Calculations on Bi3InSe6 (#36) with r²SCAN+rVV10 yield a n(Bi 6s) per atom summed over filled states of 2.0, a band center ε_6s − E_VBM of occupied Bi states of -10.04 eV, a n(Bi 6p) per atom summed over filled states of 2.3, a n(In 5s) per atom summed over filled states of 1.0, a band center ε_5s − E_VBM of occupied In states of -6.00 eV and a n(In 5p) per atom summed over filled states of 1.6.
Calculations on Li3BN2 (I41/amd) with DFT-r2SCAN yield a n(B 2p) per atom summed over filled states of 1.5, a band center ε_2p − E_VBM of occupied B states of -3.29 eV, a n(N 2p) per atom summed over filled states of 4.5 and a band center ε_2p − E_VBM of occupied N states of -2.30 eV.
Calculations on LaPt2Ga2 (#139) with DFT-r2SCAN yield a n(La 5d) per atom summed over filled states of 2.0, an occupied La 5d band center relative to the Fermi level of -2.71 eV, a n(La 4f) per atom summed over filled states of 0.2, an occupied La 4f band center relative to the Fermi level of -2.15 eV, a n(Pt 5d) per atom summed over filled states of 8.9 and an occupied Pt 5d band center relative to the Fermi level of -3.57 eV.
With DFT-r2SCAN, we obtain for TiFePdGa (#216) a n(Ti 3d) per atom summed over filled states of 2.8, an occupied Ti 3d band center relative to the Fermi level of -2.11 eV, a n(Fe 3d) per atom summed over filled states of 6.9, an occupied Fe 3d band center relative to the Fermi level of -1.75 eV, a n(Pd 4d) per atom summed over filled states of 9.2 and an occupied Pd 4d band center relative to the Fermi level of -4.21 eV.
Calculations on SrRu2C2 (#70) with DFT-r2SCAN yield a n(Ru 4d) per atom summed over filled states of 7.0, an occupied Ru 4d band center relative to the Fermi level of -3.37 eV, a n(C 2p) per atom summed over filled states of 3.2 and an occupied C 2p band center relative to the Fermi level of -4.85 eV.
With r²SCAN+U, we obtain for K2NaVOF5 (#107) a n(F 2p) per atom summed over filled states of 5.7 and a band center ε_2p − E_VBM of occupied F states of -4.19 eV.
With r²SCAN+rVV10, we obtain for C4H10CdN6OS2 (#13) a n(N 2p) per atom summed over filled states of 3.9, a band center ε_2p − E_VBM of occupied N states of -5.01 eV, a n(H 1s) per atom summed over filled states of 0.5, a band center ε_1s − E_VBM of occupied H states of -7.99 eV, a n(S 3p) per atom summed over filled states of 4.5 and a band center ε_3p − E_VBM of occupied S states of -1.60 eV.
Calculations on La2RuAl (#8) with DFT-r2SCAN yield a n(Al 3p) per atom summed over filled states of 1.9 and an occupied Al 3p band center relative to the Fermi level of -2.13 eV.